First-principles data

Calculations on NiMo7 (P4/mmm, no. 123) (on the lattice of TiMo7) with WC yield a density of states within about 0.2 eV of the Fermi energy of 0.921 states/eV per atom.
Calculations on Sb3S2 (I4/mmm, no. 139) with rVV10 yield a density of states within about 0.2 eV of the Fermi energy of 0.588 states/eV per atom.
Calculations on Al4N2AsSb (Pmm2) (-1% biaxial strain in the (100) plane) with r²SCAN yield a density of states within about 0.2 eV of the Fermi energy of 0.213 states/eV per atom.
Calculations on Ce2O2Cl5 (Cmmm, no. 65) (-1.5% biaxial strain in the (010) plane) with HSE (remark: doubtful) yield a density of states within about 0.2 eV of the Fermi energy of 0.399 states/eV per atom.
Calculations on Si5C2Sn3 (Cm, no. 8) (-1% uniaxial strain along [010]) with BEEF-vdW yield a density of states within about 0.2 eV of the Fermi energy of 0.183 states/eV per atom.
Calculations on Y3AsS (P21/m, no. 11) (on the lattice of Sc3AsS) with GGA-PBEsol yield a density of states within about 0.2 eV of the Fermi energy of 0.746 states/eV per atom.
Calculations on Pt4CoAl5 (P4/mmm, no. 123) (+3% shear strain between [001] and [100]) with GGA-PBEsol yield a density of states within about 0.2 eV of the Fermi energy of 0.380 states/eV per atom, a spin polarization near the Fermi level of 1.83 %, a largest local spin magnetic moment μ_spin of 0.686 μ_B, a strain-induced change in total energy of 3.732 meV per atom and a shear stress τ of 2.864 GPa.
Calculations on Hf2ZnAl (Pmmm, no. 47) with GAM yield a density of states within about 0.2 eV of the Fermi energy of 0.699 states/eV per atom, an average band velocity magnitude at E_F of 3.428 10⁵ m/s, a polycrystalline shear modulus in the Voigt-Reuss-Hill approximation of 63.19 GPa, a polycrystalline Young's modulus (Hill) of 160.4 GPa, a ν_VRH of 0.269 and a longitudinal sound speed in the polycrystalline material of 4.447 km s⁻¹.
With r²SCAN, we obtain for FeAu8 (I4/mmm, no. 139) a density of states within about 0.2 eV of the Fermi energy of 0.525 states/eV per atom, a spin polarization near the Fermi level of -51.41 % and a largest local spin magnetic moment μ_spin of 3.306 μ_B.
With TASK, we obtain for Ta2Ni2Al (P4/mbm, no. 127) a density of states within about 0.2 eV of the Fermi energy of 0.501 states/eV per atom.
With OFR2, we obtain for SrMgPt4Sn2 (R-3m, no. 166) a density of states within about 0.2 eV of the Fermi energy of 0.348 states/eV per atom.
Calculations on FeCo3 (Pm-3m, no. 221) with HSE yield a density of states within about 0.2 eV of the Fermi energy of 0.350 states/eV per atom, a spin polarization near the Fermi level of -52.35 % and a largest local spin magnetic moment μ_spin of 3.082 μ_B.
With r²SCAN, we obtain for TaMo8 (I4/mmm, no. 139) a density of states within about 0.2 eV of the Fermi energy of 0.519 states/eV per atom.
Calculations on inverse perovskite La3InN (+1.5% biaxial strain in the (001) plane) with WC+SOC yield a density of states within about 0.2 eV of the Fermi energy of 0.546 states/eV per atom.
As measured, unstrained Fe3Ga (Fm-3m) has an ordered moment of 2.18 μB (for Fe, 298 K, site D). With r²SCAN, we obtain for L12 Fe3Ga (Pm-3m, no. 221) (-0.75% uniaxial strain along [111]) a density of states within about 0.2 eV of the Fermi energy of 0.389 states/eV per atom, an average band velocity magnitude at E_F of 3.608 10⁵ m/s, a spin polarization near the Fermi level of -42.13 %, a largest local spin magnetic moment μ_spin of 2.572 μ_B, a strain-induced change in total energy of 0.494 meV per atom and a tension-positive uniaxial stress of -2.439 GPa.
Calculations on CoCuAl (I4mm, no. 107) (-0.75% uniaxial strain along [100]) with r²SCAN yield a density of states within about 0.2 eV of the Fermi energy of 0.436 states/eV per atom and an average band velocity magnitude at E_F of 4.336 10⁵ m/s.